DFT results

When cleavage on the (0001) plane of Ni2Al3 (space group P-3m1) (D513 structure, cut between atomic planes 1.44 Å apart, with Al outermost on both sides) is calculated with r2SCAN+rVV10 on r2SCAN geometries (remark: not checked against measurements), the relaxed work of separation (both faces together, in the 1×1 cell) is 4.09 J/m², the rigid work of separation (both faces together, unrelaxed) is 4.17 J/m² and the peak traction (in rigid separation, estimated at r2SCAN's peak opening) is 25.7 GPa.

When Sc<sub>3</sub>Cu<sub>4</sub>Si<sub>4</sub> (space group Immm) (r2SCAN structure, axes a < b < c) is calculated with GGA-PBEsol, the product ρλ of resistivity and mean free path (constant mean free path, along a) is 20.8 ×10⁻¹⁶ Ω m², the product ρλ of resistivity and mean free path (constant mean free path, along b) is 24.9 ×10⁻¹⁶ Ω m², the product ρλ of resistivity and mean free path (constant mean free path, along c) is 46.7 ×10⁻¹⁶ Ω m² and the product ρλ of resistivity and mean free path (constant mean free path, from the conductivity's mean over directions) is 27.4 ×10⁻¹⁶ Ω m².

We ran HSE06-D3(BJ)//r2SCAN+rVV10 on the reaction PCl2* → PCl* + Cl* (decomposition of an adsorbed fragment; the group's Cl moves to a surface Si atom that is two bonds from its site, and its P atom bonds to a surface Si atom that is two bonds from its site) at the two atoms of one dimer (Si-PCl2 and Si-Cl) on clean Si(001)-(2×1) apart from the reaction site (2.36 nm² cell) (remark: not checked against measurements; a bare dimer is flat rather than buckled in some state) and found that its reaction energy is -0.90 eV and its reaction energy (to the product, at the best site found) is -1.24 eV.

We ran r2SCAN meta-GGA on a Ga atom (neighbours O at 1.83, 1.85 and 1.86 Å; nearest metal Ga at 3.02 Å; 1.81 Å from the defect) at an O vacancy (charge +1; the missing O was bonded to 2 Ga and 1 Zn; nearest metals Ga at 1.8 Å, Ga at 1.9 Å, Zn at 2.7 Å, Ga at 3.5 Å and Zn at 3.6 Å) in amorphous In-Ga-Zn oxide (In:Ga:Zn = 1:3:2) (remark: a learned potential made the glass; this form is never the stable one in HSE06) and found that its net s spin on the atom (in its PAW sphere) is 0.044 electrons, its net p spin on the atom (in its PAW sphere) is 0.075 electrons and its net d spin on the atom (in its PAW sphere) is 0.012 electrons.

We ran optB88-vdW//rev-vdW-DF2 on *HCOOH → *COOH + *H on CO*-precovered Rh(111), 9.9 CO* nm⁻² (1.01 nm² cell) (remark: the same calculation in rev-vdW-DF2 missed its lab check on clean surfaces' barriers; the clean surface's value is doubtful) and found that its energy of the transition state less that on the clean surface, both relative to the gas is 0.61 eV.

We ran r2SCAN meta-GGA on boron in an interstitial position in β-Si<sub>3</sub>N<sub>4</sub> (space group P6<sub>3</sub>/m) (charge +1) and found that its on-site force constant of B (softest direction) is 9.1 eV/Å², its on-site force constant of B (intermediate direction) is 22.3 eV/Å² and its on-site force constant of B (stiffest direction) is 40.9 eV/Å².

When the gas-phase dissociative ionization e⁻ + WF5(OtBu) → WF5 + OtBu⁺ (rearranged) + 2 e⁻ is calculated with B2GP-PLYP-D3(BJ)//ωB97X-D3(BJ) (remark: not checked against measurements), the thermochemical threshold energy at 0 K is 10.18 eV.

We ran RPBE//r2SCAN+rVV10 on the reaction Ti(acac)2* + F* + Sn(acac)2(g) → Ti(acac)3* + SnF(acac)(g) at a top Ti atom (originally bonded to 4 O and 2 F) on fluorinated anatase TiO<sub>2</sub>(101) carrying 10.3 F/nm² (1.16 nm² cell) (remark: not checked against measurements; a state may be metastable; crowded by its periodic images) and found that its reaction energy of the ligand's uptake is 1.29 eV.

We ran GGA-PBEsol on monoclinic P21/c ZrO<sub>2</sub> co-doped with Al (12.5%) and W (6.25%) on the cation sublattice (stress-free, one quasi-random Zr26Al4W2O64 cell) (remark: not checked against measurements) and found that its calculated band gap (counting any defect levels) is 2.58 eV.

We ran optB86b-vdW on r2SCAN geometries on dissolved Sn in Ta<sub>2</sub>N (space group P-31m) (rich limits set by the pure elements or spontaneous vacancies, ignoring other compounds) (remark: not checked against measurements) and found that its equilibrium activation energy of diffusion as an interstitial, from its most stable site (Ta-rich) is 6.55 eV and its equilibrium activation energy of diffusion as an interstitial, from its most stable site (N-rich) is 8.10 eV.

When the electron-induced loss of a singly charged oxygen cation from gas-phase ReO<sub>3</sub> leaving neutral ReO<sub>2</sub> and 2 free electrons is calculated with ωB97M-V//ωB97X-D3(BJ) (remark: not checked against measurements), the thermochemical threshold energy at 0 K is 20.16 eV.

We ran r2SCAN on r2SCAN+rVV10 geometries on a C atom (in C6H14NSi; bonded to 2 H, N and C; one of 2 alike) of the adsorbed product of the step O-H* + SiMe3(NC4H8) → O-SiMe2(NC4H8)* + CH4 on α-cristobalite SiO2(101) with 4.9 single silanols per nm² (coverage 0.61 per nm²) (remark: the product may have lower forms) and found that its Bader charge of C (ground state) is 0.29 e, its Bader charge of C (with the core hole, counting its charge) is -0.73 e, its adsorbate's gain of Bader electrons with the core hole (which overstates the charge transfer) is 0.08 and its range of the initial-state C 1s shifts over the like atoms (highest less lowest) is 0.30 eV.

We ran LAK on r2SCAN geometries on β-Ga2O3 (C2/m) with Cl on 1.67% of the O sites (9.5×10²⁰ cm⁻³) (periodic array of neutral dopants, site beside 3 Ga (1 of them tetrahedral), at the undoped r2SCAN lattice, no spin-orbit coupling) (remark: the same calculation in HSE06 missed its lab check) and found that its optical effective mass along a (undoped host with as many electrons in rigid bands) is 0.436 m_e, its optical effective mass along b (undoped host with as many electrons in rigid bands) is 0.425 m_e and its optical effective mass normal to a and b (undoped host with as many electrons in rigid bands) is 0.419 m_e.

When the etch step (*GeH)(*Si)2SiF + HF(g) + H2O(g) → (*GeH)(*Si)SiF2 + *SiH + H2O(g) (HF breaking the Si-Si back bond, with H2O as the proton's relay) on H/Si<sub>0.5</sub>Ge<sub>0.5</sub>(100)-(2×1) at a coverage of one H on each dimer atom (at the Si that starts bonded to F at 1.62, Si at 2.35, Si at 2.36 and Ge at 2.46 Å, whose 2.36 Å bond breaks, 1.22 nm² cell) is calculated with r2SCAN+rVV10 (remark: one random arrangement of the alloy), the change in the cell's outward dipole (at the transition state, from the surface before the step) is 0.21 e Å, the Hirshfeld charge of the reacting F atom (at the transition state) is -0.16 e, the Hirshfeld charge of the reacting O atom (at the transition state) is -0.08 e and the change in the cell's outward dipole (after the step, with any gaseous product gone, from the surface before the step) is -0.09 e Å.

When the gas-phase dissociative electron attachment e⁻ + P(NMe2) → P⁻ + NMe2 is calculated with B2GP-PLYP-D3(BJ)//ωB97X-D3(BJ) (remark: not checked against measurements), the thermochemical threshold energy at 0 K is 2.12 eV.

We ran ωB97M-V//ωB97X-D3(BJ) on the reaction SiHFCl(g) → SiHF(g) + Cl(g) (remark: not checked against measurements) and found that its bond dissociation energy at 0 K is 3.27 eV.